vdW-DF2 predicts that BaVSn<sub>2</sub>F<sub>8</sub> in P-1, triclinic has a maximum atom-resolved spin moment of 2.675 Bohr magnetons. LDA predicts that the Sc<sub>3</sub>PTe (010) surface in P2<sub>1</sub>/m, monoclinic (thickness t = 3.9 Å) has a near-Fermi-level density of states (DOS, window half-width ≈ 0.2 eV) of 1.019 states/eV per atom.